{"formula": "MoN (molybdenum mononitride)", "sg": "No. 62", "case": "S_i migration, at the energy minimum S displaces one N atom and sits on its lattice site", "xc": "DFT-r2SCAN", "remark": "not checked against measurements; the small cell strains the interstitial, raising its energy; the barrier along one axis is at rougher settings; a lower path may have been missed", "activation energy for migration along [010] neglecting zero-point energy [eV]": 4.55, "E_m along [010] (with ZPE) [eV]": 4.52}
{"formula": "polar orthorhombic (Pca21) Hf0.5Zr0.5O2 with N on 3.12% of the anion sites and compensating vacancies on 1.56% of the O sites", "case": "(001) film at -2% biaxial strain, one quasi-random Hf16Zr16O61N2 cell, uniform polarization reversal with oxygen crossing the cation planes, through Pbcm", "xc": "r2SCAN+rVV10", "average anion displacement during polarization switching, measured against the cations [Å]": 0.701, "effective charge of an anion over its travel [e]": -1.96}
{"formula": "Ru(acac)2(CO)2 adsorbed on Ru(10-15) precovered with 5.9 NH per nm²", "case": "1.69 nm² cell, acac: acetylacetonate", "xc": "rev-vdW-DF2", "remark": "the search may have missed a lower arrangement of the layer", "net QTAIM charge on the adsorbate [e]": -1.08, "adsorption-induced work function change [eV]": -0.11, "highest unscaled harmonic adsorbate frequency ω_max [cm-1]": 3095}
{"formula": "TiN(100) (clean surface)", "case": "C atom (bonded to 2 H and O, and to Ti of the surface) of intact adsorbed HCHO, at a coverage of 0.86/nm²", "xc": "r2SCAN ΔSCF on r2SCAN+rVV10 geometries", "remark": "not checked against measurements", "vacuum-referenced C 1s BE shift (adsorbate-free substrate's work function added) from the gas-phase HCHO value for C with bonds to 2 H and O [eV]": -7.55, "initial-state part of the C 1s shift (relative to C bonded to 2 H and O in gaseous HCHO, after adding the adsorbate-free surface's work function) [eV]": -3.38, "final-state (screening) part of the C 1s shift (relative to C bonded to 2 H and O in gaseous HCHO, after adding the adsorbate-free surface's work function) [eV]": -4.17}
{"formula": "GaAs (gallium(III) arsenide)", "case": "V_As-mediated Se_As diffusion, path: the lowest for long-range travel, charge -2", "xc": "DFT-r2SCAN", "remark": "a rival form or path lies close; this method missed its lab check", "migration volume (positive if pressure raises the barrier) [Å3]": -9.7, "biaxial strain sensitivity of the activation energy for migration, (001) plane, tension positive, signed minimum over orientations [meV/%]": -41, "dE_m/dε for in-plane biaxial strain, (001) plane (ε > 0 in tension, max. over orientations) [meV/%]": 129, "lower limit over orientations of the slope of hopping barrier versus tensile strain, uniaxial loading along [110] [meV/%]": -104, "max. dE_m/dε over orientations (uniaxial stress ∥ [110], tensile ε > 0) [meV/%]": 156}
{"formula": "a-InGaZnO (In:Ga:Zn = 2:3:1)", "case": "Ga atom (bonded to 4 O; 2.82 Å from the defect) at interstitial H (charge +1; as a hydroxyl; nearest metals Ga at 2.5 Å, In at 2.6 Å, Zn at 2.7 Å, In at 2.8 Å and Ga at 2.8 Å)", "xc": "LAK on r2SCAN geometries", "remark": "such values missed their lab check; a learned potential made the glass; the sign means little, as η is near 1", "⁷¹Ga quadrupolar coupling constant C_Q [MHz]": -21.5}
{"formula": "Ti5Si3", "sg": "P63/mcm", "case": "Mn5Si3-type structure, in tension along [0001], other stresses relaxed", "xc": "DFT-r2SCAN", "remark": "run without spin, though a magnetic state lies lower at the highest stress; past the first instability in r2SCAN", "minimum Ti–Ti distance at maximum stress among atoms that are neighbors in the unstrained crystal [Å]": 3.13, "max. Ti-Ti interatomic distance at max. stress (zero-strain neighbor list) [Å]": 3.17, "smallest titanium–silicon separation at maximum stress between atoms that were neighbours at zero strain [Å]": 2.5, "longest Ti-Si distance at maximum stress among pairs that are neighbours in the undeformed lattice [Å]": 3.30, "minimum Si–Si distance at maximum stress among atoms that are neighbors in the unstrained crystal [Å]": 3.48, "max. Si-Si interatomic distance at max. stress (zero-strain neighbor list) [Å]": 3.48}
{"formula": "GaSb:P (F-43m, N_P = 5.5×10²⁰ cm⁻³, 3.12% of Sb sites)", "case": "ordered neutral dopants, r2SCAN+rVV10 lattice parameters of the pristine host, spin-orbit coupling neglected", "xc": "TASK on r2SCAN geometries", "remark": "not checked against measurements", "host-band free-carrier density normalised to the dopant density": 0.00}